Computed values

r2SCAN+rVV10 with HSE06 band edges predicts that C2/c Li3TaO4(001) on Fd-3m Si(100) has a valence-band edge of the film above that of the substrate of -4.42 eV and a conduction-band edge of the film above that of the substrate of 0.618 eV.
r2SCAN+rVV10 gives BaSb₂O₆ (11-20) (P-31m) covered by FeF₂ (101) (P4₂/mnm) a work per unit area to separate the interface into two free surfaces of 1.05 J/m^2, a minimum atom–atom distance between film and substrate of 1.95 angstrom and a dipole potential step across the interface of 0.625 eV.
r2SCAN+rVV10 with HSE06 band edges predicts that MoSSe/Mo₀.₂₅W₀.₇₅Se₂ bilayer (remark: this method failed a lab check: barrier for holes) has a valence-band edge of the bottom layer above that of the top layer of 0.253 eV.
r2SCAN+rVV10 gives P63mc BeO(0001)A on P63mc ZnO(10-10) a work per unit area to separate the interface into two free surfaces of 1.48 J/m^2, a minimum atom–atom distance between film and substrate of 1.63 angstrom and a dipole potential step across the interface of -0.587 eV.
r2SCAN+rVV10 gives P4/mmm NbIr(110) on Pnma Bi2S3(100) (remark: this method failed a lab check: work of separation) a work per unit area to separate the interface into two free surfaces of 2.66 J/m^2.
r2SCAN+rVV10 with HSE06 band edges gives the Bi₂Se₃O₁₀ (110) (C2/c)/BiOF (001) (P4/nmm) heterojunction a valence-band edge of the film above that of the substrate of -0.276 eV and a conduction-band edge of the film above that of the substrate of 0.213 eV.
r2SCAN+rVV10 predicts that TaN (11-20) (P-6m2) covered by Pt (111) (Fm-3m), fit 3 has a work per unit area to separate the interface into two free surfaces of 4.36 J/m^2, a minimum atom–atom distance between film and substrate of 2.06 angstrom and a Φ(film) − Φ(substrate) of 1.15 eV.
r2SCAN+rVV10 gives P42/mnm SnO2(100) on Fm-3m SnTe(100) a work per unit area to separate the interface into two free surfaces of 0.553 J/m^2, a minimum atom–atom distance between film and substrate of 2.23 angstrom and a dipole potential step across the interface of 1.35 eV.